Simulation summary

According to HISS, a hydrogen–vacancy defect pair (H_i–V_Ge) in diamond-cubic germanium (total spin moment of 0 μB in the -1 charge state and 1 μB in the -2 charge state) (remark: the spin is unsure; other motions may carry the capture; such barriers missed their lab check, and real ones can be far lower) has a nonradiative hole capture barrier in the Marcus approximation, charge state -2 before capture of 0.48 eV. According to HISS, nitrogen at an interstitial site (N_i) in diamond cubic elemental silicon (Fd-3m, no. 227) (M_tot = 1 μ_B at q = 0, M_tot = 0 μ_B at q = -1, metastable state at q = 0) (remark: such barriers missed their lab check, and real ones can be far lower) has an electron capture barrier from Marcus theory (initial charge state 0) of 0.75 eV and a nonradiative hole capture barrier in the Marcus approximation, charge state -1 before capture of 0.22 eV. At the DD-r2SCAN level, boron at an interstitial site (B_i) in 4H-carborundum (total spin moment of 1 μB in the +2 charge state and 0 μB in the +1 charge state) (remark: other motions may carry the capture; such barriers missed their lab check, and real ones can be far lower) shows an electron capture barrier from Marcus theory (initial charge state +2) of 0.69 eV. At the r²SCAN level, Ru on Ga's site in zinc-blende GaP (F-43m) (net spin 1 μB at charge 0 and 2 μB at charge -1) (remark: the spin is unsure; such barriers missed their lab check, and real ones can be far lower) shows an electron capture barrier from Marcus theory (initial charge state 0) of 0.37 eV and a nonradiative hole capture barrier in the Marcus approximation, charge state -1 before capture of 1.57 eV. At the DD-r2SCAN level, lithium replacing zirconium (Li_Zr) in monoclinic zirconium(IV) oxide (total spin moment of 1 μB in the -2 charge state and 0 μB in the -3 charge state) (remark: one charge is never the lowest (negative U); from an extrapolated curve; such barriers missed their lab check, and real ones can be far lower) shows an electron capture barrier from Marcus theory (initial charge state -2) of 1.26 eV. At the r²SCAN level, a vacancy of C in C (Fd-3m) (net spin 3 μB at charge -1 and 2 μB at charge -2) (remark: such barriers missed their lab check, and real ones can be far lower) shows an electron capture barrier from Marcus theory (initial charge state -1) of 0.01 eV. At the r²SCAN level, P on O's site in α-quartz SiO2 (P3221) (net spin 0 μB at charge +5 and 1 μB at charge +4) (remark: it has rearranged away from the named sites; an unsure charge correction; one vibration describes it poorly; such barriers missed their lab check, and real ones can be far lower) shows an electron capture barrier from Marcus theory (initial charge state +5) of 2.09 eV, a classical hole capture barrier at charge +4 from the configuration coordinate diagram of 0.56 eV and a nonradiative hole capture barrier in the Marcus approximation, charge state +4 before capture of 0.52 eV. According to HSE06, hydrogen at an interstitial site (H_i) in hafnium zirconate (Pc, no. 7) (total spin moment of 1 μB in the 0 charge state and 0 μB in the -1 charge state) (remark: one charge is never the lowest (negative U); a lower electronic state was found; such barriers missed their lab check, and real ones can be far lower) has an electron capture barrier from Marcus theory (initial charge state 0) of 0.00 eV. According to HSE06, platinum at an interstitial site (Pt_i) in wurtzite gallium mononitride (P6_3mc, no. 186) (total spin moment of 0 μB in the +2 charge state and 1 μB in the +1 charge state) (remark: other motions may carry the capture; such barriers missed their lab check, and real ones can be far lower) has an electron capture barrier from Marcus theory (initial charge state +2) of 0.69 eV. According to r²SCAN, tellurium replacing oxygen (Te_O) in beta-gallium sesquioxide (O site type: 3 × Ga at mean 1.91 Å, spin polarization 0 μB at q = +2 and 1 μB at q = +1) (remark: a lower electronic state was found; one charge is never the lowest (negative U); the host also self-traps holes; from an extrapolated curve; such barriers missed their lab check, and real ones can be far lower) has a nonradiative hole capture barrier in the Marcus approximation, charge state +1 before capture of 0.01 eV. At the HSE06 level, a zinc vacancy (V_Zn) in indium gallium zinc oxide (P2/m, no. 10) (cation-ordered structure, total magnetic moment 0 μB for q = 0 and 1 μB for q = -1, metastable configuration at q = 0) (remark: one charge is never the lowest (negative U); may be a broken-symmetry spin state; the carrier changes its orbital on the way; from an extrapolated curve; such barriers missed their lab check, and real ones can be far lower) shows an electron capture barrier from Marcus theory (initial charge state 0) of 0.51 eV, a classical hole capture barrier at charge -1 from the configuration coordinate diagram of 0.01 eV and a nonradiative hole capture barrier in the Marcus approximation, charge state -1 before capture of 0.01 eV. At the HSE06 level, Br on O's site in monoclinic HfO2 (P21/c) (on the O site with 3 Hf neighbours at a mean 2.08 Å, net spin 0 μB at charge +5 and 1 μB at charge +4) (remark: it has rearranged away from the named sites; one charge is never the lowest (negative U); an unsure charge correction; the host also self-traps holes; from an extrapolated curve; such barriers missed their lab check, and real ones can be far lower) shows a nonradiative hole capture barrier in the Marcus approximation, charge state +4 before capture of 0.36 eV. At the HSE06 level, a vacancy–carbon defect pair (V_Si–C_Si) in zinc-blende SiGe (alloy with ordered site occupancy, spin-only moment 0 μ_B at charge state 0, 1 μ_B at charge state -1) (remark: the same atoms are lower as another defect; the spin is unsure; other motions may carry the capture; the carrier changes its orbital on the way; such barriers missed their lab check, and real ones can be far lower) shows a nonradiative hole capture barrier in the Marcus approximation, charge state -1 before capture of 0.14 eV. At the DD-r2SCAN level, Ru on Al's site in wurtzite AlN (P63mc) (net spin 0 μB at charge +1 and 1 μB at charge 0) (remark: such barriers missed their lab check, and real ones can be far lower) shows an electron capture barrier from Marcus theory (initial charge state +1) of 2.17 eV, a classical hole capture barrier at charge 0 from the configuration coordinate diagram of 1.95 eV and a nonradiative hole capture barrier in the Marcus approximation, charge state 0 before capture of 1.63 eV. According to HSE06, rhenium replacing silicon (Re_Si) in β-trisilicon tetranitride (P6_3/m, no. 176) (M_tot = 0 μ_B at q = -1, M_tot = 1 μ_B at q = -2, metastable state at q = -2) (remark: one charge is never the lowest (negative U); the carrier changes its orbital on the way; such barriers missed their lab check, and real ones can be far lower) has an electron capture barrier from Marcus theory (initial charge state -1) of 0.00 eV. At the r²SCAN level, As on Ga's site in zinc-blende GaAs (F-43m) (net spin 0 μB at charge +2 and 1 μB at charge +1) (remark: such barriers missed their lab check, and real ones can be far lower) shows an electron capture barrier from Marcus theory (initial charge state +2) of 0.63 eV, a classical hole capture barrier at charge +1 from the configuration coordinate diagram of 0.01 eV and a nonradiative hole capture barrier in the Marcus approximation, charge state +1 before capture of 0.01 eV. According to HSE06, bismuth replacing indium (Bi_In) in bixbyite diindium trioxide (Ia-3, no. 206) (In site type: 6 × O at mean 2.19 Å, spin polarization 0 μB at q = +2 and 1 μB at q = +1, metastable minimum used for q = +2) (remark: the host also self-traps holes; from an extrapolated curve; such barriers missed their lab check, and real ones can be far lower) has a nonradiative hole capture barrier in the Marcus approximation, charge state +1 before capture of 0.16 eV. At the DD-r2SCAN level, carbon at an interstitial site (C_i) in corundum (aluminum(III) oxide) (total spin moment of 1 μB in the +3 charge state and 0 μB in the +2 charge state) (remark: the same atoms are lower as another defect; such barriers missed their lab check, and real ones can be far lower) shows an electron capture barrier from Marcus theory (initial charge state +3) of 1.29 eV, a classical hole capture barrier at charge +2 from the configuration coordinate diagram of 0.13 eV and a nonradiative hole capture barrier in the Marcus approximation, charge state +2 before capture of 0.05 eV. At the HISS level, a vacancy of La in hexagonal La2O3 (P-3m1) (net spin 1 μB at charge 0 and 0 μB at charge -1, in a metastable form at charge 0) (remark: the same atoms are lower as another defect; the host also self-traps holes; such barriers missed their lab check, and real ones can be far lower) shows a nonradiative hole capture barrier in the Marcus approximation, charge state -1 before capture of 0.00 eV. At the HSE06 level, hydrogen at an interstitial site (H_i) in hafnon (hafnium(IV) silicate) (total spin moment of 0 μB in the +1 charge state and 1 μB in the 0 charge state) (remark: one charge is never the lowest (negative U); the carrier changes its orbital on the way; one vibration describes it poorly; from an extrapolated curve; such barriers missed their lab check, and real ones can be far lower) shows an electron capture barrier from Marcus theory (initial charge state +1) of 0.52 eV and a nonradiative hole capture barrier in the Marcus approximation, charge state 0 before capture of 0.27 eV. At the r²SCAN level, palladium replacing zinc (Pd_Zn) in B4 zinc monoxide (total spin moment of 2 μB in the 0 charge state and 1 μB in the -1 charge state) (remark: one charge would lose its carrier to a band; from an extrapolated curve; such barriers missed their lab check, and real ones can be far lower) shows an electron capture barrier from Marcus theory (initial charge state 0) of 0.41 eV, a classical hole capture barrier at charge -1 from the configuration coordinate diagram of 0.14 eV and a nonradiative hole capture barrier in the Marcus approximation, charge state -1 before capture of 0.14 eV.